With B2GP-PLYP-D3(BJ)//ωB97X-D3(BJ), we obtain for the gas-phase dissociative electron attachment e⁻ + Mo(OAc)3 → Mo(OAc)2 + OAc⁻ (remark: not checked against measurements) a thermochemical reaction threshold ΔE(0 K) of 1.00 eV.

With ωB97M-V//ωB97X-D3(BJ), we obtain for the gas-phase dissociative electron attachment e⁻ + MoCpF → MoCp⁻ + F (remark: not checked against measurements) a thermochemical reaction threshold ΔE(0 K) of 5.56 eV.

Calculations on the gas-phase dissociative electron attachment e⁻ + GeH2(iBu) → GeH(iBu)⁻ + H with B2GP-PLYP-D3(BJ)//ωB97X-D3(BJ) (remark: not checked against measurements) yield a thermochemical reaction threshold ΔE(0 K) of 1.52 eV.

Calculations on the gas-phase dissociative electron attachment e⁻ + SiCpMe3 → SiCpMe2 + CH3⁻ with r2SCAN-D4//ωB97X-D3(BJ) (remark: not checked against measurements) yield a thermochemical reaction threshold ΔE(0 K) of 3.73 eV.

With ωB97M-V//ωB97X-D3(BJ), we obtain for the gas-phase dissociative electron attachment e⁻ + Si(OMe)3(OCH2CF3) → Si(OMe)2(OCH2CF3) + OCH3⁻ (remark: not checked against measurements) a thermochemical reaction threshold ΔE(0 K) of 3.91 eV.

Calculations on the process SiF2(OH)(g) + e⁻ → SiF(OH)(g) + F⁺(g) + 2e⁻ with CCSD(T)//ωB97X-D3(BJ) (remark: not checked against measurements) yield a thermochemical reaction threshold ΔE(0 K) of 21.84 eV.

With r2SCAN-D4//ωB97X-D3(BJ), we obtain for the gas-phase ion-pair formation e⁻ + NiH(acac) → Ni(acac)⁺ + H⁻ + e⁻ (acac: acetylacetonato) (remark: not checked against measurements) a thermochemical reaction threshold ΔE(0 K) of 8.95 eV.

Calculations on neutral loss of CO on electron ionization of gaseous Co(CO)(NO) (products: Co(NO)⁺ + CO + 2 e⁻) with PBE0-D3(BJ)//ωB97X-D3(BJ) (remark: not checked against measurements) yield a thermochemical reaction threshold ΔE(0 K) of 9.17 eV.

Calculations on the gas-phase dissociative ionization e⁻ + HfCp(NMe2) → Hf(NMe2)⁺ + Cp + 2 e⁻ with ωB97M-V//ωB97X-D3(BJ) (remark: not checked against measurements; spin-contaminated) yield a thermochemical reaction threshold ΔE(0 K) of 10.08 eV.

Calculations on the gas-phase dissociative ionization e⁻ + MgCl(OEt) → MgCl⁺ + OEt + 2 e⁻ with CCSD(T)//ωB97X-D3(BJ) (remark: not checked against measurements; a structure keeps a stray imaginary mode) yield a thermochemical reaction threshold ΔE(0 K) of 11.86 eV.

With ωB97M-V//ωB97X-D3(BJ), we obtain for the gas-phase dissociative ionization e⁻ + SiHF2 → SiHF + F⁺ + 2 e⁻ (remark: not checked against measurements) a thermochemical reaction threshold ΔE(0 K) of 22.47 eV.

Calculations on gas-phase dissociative attachment (e + CH2FCF3 → F + CH2FCF2⁻, anion made up of weakly associated fragments) (parent molecule: 1,1,1,2-tetrafluoroethane) with CCSD(T)//ωB97X-D3(BJ) (remark: not checked against measurements) yield a thermochemical reaction threshold ΔE(0 K) of 3.13 eV.